We ran TASK on a Si dangling bond (backed by three C) with P in place of the Si near the interface of SiO2 on the polar faces of 4H-SiC (0.8 Å into the 4H-SiC from interface 1, the Si face, (0001), of 4H-SiC against SiO2) (remark: one site in one model; the same calculation in HSE06 missed its lab check) and found that its (+1/0) charge transition level above the VBM of 4H-SiC is 0.61 eV.